Crystal  Symmetry  Case  Method  Remark  Result
zinc-blende CSi  -  Pt_C center, charge +2  r2SCAN + T-matrix  not checked against measurements; the defect's scattering is probably a little low; a weak resonance can come from the cell's size  phonon-scattering resonance frequency f_res 2.7 THz
gas-phase dissociation tBu-amd⁻ → CH3CNC(CH3)3 + NtBu⁻  -  parent molecule: the neutral radical of the N,N'-di-tert-butylacetamidinato ligand  ωB97M-V//ωB97X-D3(BJ)  not checked against measurements  ΔE of dissociation at 0 K 4.84 eV
asymmetric 85° GB in hcp Ru with (1 -1 0 1) of one grain parallel to (-5 6 -1 -7) of the other  -  -  r2SCAN  not checked against measurements  grain-boundary energy γGB 1.87 J/m²
w-AlN:Sc with Sc at 33.3% of cation sites  -  stress-free, one quasi-random Al32Sc16N48 cell, single domain  r2SCAN  -  C11 313 GPa; C12 147 GPa; C13 131 GPa; C33 213 GPa; C44 103 GPa
vacancy–impurity complex Sn_B–V_N in 2D h-BN (free-standing monolayer)  -  -  HSE06  the conduction band edge is a weakly bound state; such values missed their lab check  charge-state transition level (+1/0) under the CBM 5.32 eV; charge-state transition level (0/−1) under the CBM 1.03 eV
diamond-cubic Ge  -  Si_Ge-F_i associate, at the measured lattice, charge -1, atom: Ge with 1 Si at 2.41 Å, 3 Ge at 2.43 to 2.48 Å and 1 F at 2.74 Å, 2.4 Å from the defect  r2SCAN  -  net Bader charge on Ge in the ground state -0.08 e; Bader charge difference Δq of Ge (defective minus pristine crystal) -0.08 e
amorphous Al2O3 with 7.2 OH per 100 Å² of surface  -  reaction [C4H12NSi]* + Mo(PhEt)2 → [C4H12NSi]Mo(PhEt)* + PhEt (Mo(PhEt)2 = bis(ethylbenzene)molybdenum) at a full inhibitor layer of bis(dimethylamino)dimethylsilane (bound by SiMe2(NMe2)2 + H* → SiC4H12N* + C2H7N; 1.8 per nm²), less one molecule per cell,, 1.11 nm² cell, gas at 10 Pa  transition-state theory on optB88-vdW//r2SCAN+rVV10  not checked against measurements; crowded by its periodic images; from a constrained structure, not a true saddle; one patch of a glass that a learned potential made; the slab has a lower form; with estimated vibrations  log10 of the rate constant from the adsorbed state in s⁻¹ at 250 °C -16.8
PF3 adsorbed on Ni-terminated δ-Ni2Si(100) (axes b < a < c)  -  -  rev-vdW-DF2  -  minimum bond length from adsorbed-species phosphorus to surface nickel 2.07 angstrom; d(F–P) in the adsorbate 1.58 angstrom
single interstitial W atom in a-W39Si23N38  -  relaxed from the largest voids, mean over sites  RPBE on r2SCAN geometries  the same calculation in r2SCAN missed its lab check; a learned potential made the glass; the glass settled further at some sites; other atoms move most in some hops; single hops understate the barrier to diffusion  min Em (single hop) 1.83 eV; saddle-point solution energy of the lowest-barrier hop vs. bulk W 2.42 eV
NiSi(010) (clean surface, Pnma indexing, b = shortest axis)  -  O atom (bonded to Mo, and to Si of the surface; one of 2 alike) of intact adsorbed MoO2Cl2, coverage 0.89 per nm²  PBEsol ΔSCF on r2SCAN+rVV10 geometries  its lab check passed, but had no case like this; the thin slab distorts; the surface is metastable, as it has a lower form  binding energy of the O 1s photoemission line (zero at the Fermi level, calibrated using one measured line) 530.24 eV
the fcc Rh(111) / 4 atomic planes of W2N (fcc metal with ordered N in half of its octahedral holes)(001) / fcc Rh(111) junction  -  listed from the bottom up, matched at 15:5:15 surface cells, strained by up to 2%, each crystal's close-packed rows turned from the last one's by 4° then 4°, the two leads aligned  r2SCAN  an idealized interface; a layer is distorted or partly rebuilt; a lower structure may exist  interlayer gap between the lower Rh and the W2N 2.33 angstrom; nearest-neighbor Rh-N distance (shortest) across the lower W2N/Rh interface 2.52 angstrom; nearest-neighbor Rh-W distance (shortest) across the lower W2N/Rh interface 2.36 angstrom
a-InGaZnO (In:Ga:Zn = 1:3:2)  -  Zn atom (bonded to 5 O; 2.45 Å from the defect) at interstitial H (charge -1; as a hydroxyl; nearest metals Zn at 2.4 Å, In at 2.7 Å, In at 2.8 Å, Ga at 2.8 Å and Ga at 3.0 Å)  r2SCAN  not checked against measurements; a learned potential made the glass; it may ionize in a larger cell; metals trap two of the electrons, and in HSE06 such forms are almost never as stable as charge +1; without the cell's charged background, about 0.2 eV higher per unit of positive charge; with the core hole its sign may differ  ΔEB(Zn 1s, initial state) with respect to the pristine-film Zn average -0.11 eV; ΔEB(Zn 1s, initial state) with respect to the same site in the defect-free cell 0.30 eV
free-standing (100) slab of polar orthorhombic (Pca21) HfO2 with 6 cation layers  -  polar axis c, 1×2 cell, bare, doped with 1 Si for Hf per 51 Å² cell, dopants in the middle layers  r2SCAN+rVV10  not checked against measurements; includes the doped film's leaving its phase  average effective coordination number (ECN) of silicon atoms 4.0; mean silicon bond length ⟨d⟩ 1.663 angstrom; ⟨q_Bader⟩ of Si 3.21 e; average bond vector change in regions remote from the dopants 0.30 angstrom
β-N4Si3  -  C_N-V_N associate, in its lowest form at each charge  HSE06  not checked against measurements  charge-state transition level (0/−1) referenced to the VBM 3.51 eV; dε(0/-1)/dP, referenced to the VBM 1 meV/GPa; pressure derivative of the (0/-1) level depth below the conduction-band minimum 13 meV/GPa
the reaction CH2CHCCH2* + O* → CH2CHCCH* + OH* on Rh(211)  -  -  r2SCAN+rVV10//rev-vdW-DF2  not checked against measurements; the slab's lower magnetic state isn't used  reaction energy for separately adsorbed reactants and products -0.76 eV
amorphous InGaZnO4  -  Ga atom (bonded to 4 O; 3.02 Å from the defect) at interstitial H (charge -1; as a hydroxyl; nearest metals Zn at 2.4 Å, Zn at 2.6 Å, In at 2.8 Å, In at 2.8 Å and In at 2.9 Å)  r2SCAN  such values missed their lab check; a learned potential made the glass; it may ionize in a larger cell; metals trap two of the electrons, and in HSE06 such forms are almost never as stable as charge +1  ⁷¹Ga NMR quadrupolar coupling parameter C_Q 18.0 MHz; asymmetry parameter of the nuclear quadrupole interaction 0.32
tetragonal PbTiO3  P4mm  Mo on Ti's site  r2SCAN  -  Mo–O nearest-neighbour bond length for charge +1 1.73 angstrom; off-center displacement of Mo (charge state +1) 0.08 angstrom; Mo–O nearest-neighbour bond length for charge 0 1.85 angstrom; off-center displacement of Mo (charge state 0) 0.19 angstrom
a-InGaZnO (In:Ga:Zn = 3:1:1)  -  In atom (bonded to 5 O; 3.49 Å from the defect) at an O vacancy holding one H (charge -1; as H on metal; the missing O was bonded to 2 In and 2 Zn; nearest metals Ga at 1.6 Å, In at 1.6 Å, Zn at 2.1 Å, Ga at 3.2 Å and Zn at 3.4 Å)  r2SCAN  not checked against measurements; a learned potential made the glass; it may ionize in a larger cell; metals trap two of the electrons, and in HSE06 such forms are almost never as stable as charge +1; without the cell's charged background, about 0.2 eV higher per unit of positive charge; with the core hole its sign may differ  ΔEB(In 1s, initial state) with respect to the pristine-film In average -0.24 eV; ΔEB(In 1s, initial state) with respect to the same site in the defect-free cell -0.21 eV
CH3C(C)O adsorbed on Si-terminated MnP-type RhSi(011) (axes b < a < c)  -  -  rev-vdW-DF2  -  minimum bond length from adsorbed-species carbon to surface silicon 1.77 angstrom; minimum bond length from adsorbed-species carbon to surface rhodium 2.15 angstrom; minimum bond length from adsorbed-species oxygen to surface silicon 1.74 angstrom; max. C-C bond length (adsorbate) 1.49 angstrom; max. C-H bond length (adsorbate) 1.10 angstrom; d(C–O) in the adsorbate 1.35 angstrom
gas-phase dissociative ionization e⁻ + EtNH2 → C2H5 + NH2⁺ + 2 e⁻  -  parent molecule: ethylamine  B2GP-PLYP-D3(BJ)//ωB97X-D3(BJ)  this method's mean absolute error is over its lab check's limit  thermochemical threshold at 0 K 14.57 eV
the gas-phase reaction SiCl2(PMe3) → SiCl2 + PMe3  -  -  ωB97M-V//PBE0-D3(BJ)  not checked against measurements  bond strength as the dissociation enthalpy at T = 298 K 100.3 kJ mol⁻¹; reaction Gibbs free energy at 298 K and 1 bar 54 kJ mol⁻¹; reaction Gibbs free energy at 500 K and 1 bar 20 kJ mol⁻¹; reaction Gibbs free energy at 700 K and 1 bar -12 kJ mol⁻¹
a-InGaZnO (In:Ga:Zn = 5:1:6)  -  O atom (bonded to 1 In and 3 Zn; 2.56 Å from the defect) at interstitial H (charge -1; as H on metal; nearest metals In at 1.9 Å, Zn at 1.9 Å, Zn at 3.0 Å, In at 3.1 Å and In at 3.3 Å)  r2SCAN  not checked against measurements; a learned potential made the glass; usually not the lowest form at this charge; without the cell's charged background, about 0.2 eV higher per unit of positive charge; with the core hole its sign may differ  ΔEB(O 1s, initial state) with respect to the pristine-film O average -0.23 eV; ΔEB(O 1s, initial state) with respect to the same site in the defect-free cell -0.21 eV
Li2Pt  P6/mmm  r2SCAN structure  HSE06  the lattice has imaginary phonons at 295 K in one or more functionals  mean Fermi velocity vF 11.0 ×10⁵ m/s
Pca2₁ ZrO2 with Sc on 3.12% and Nb on 3.12% of the cation sites  -  stress-free, one quasi-random Zr30ScNbO64 cell  LDA  not checked against measurements  direction-averaged optical permittivity 5.55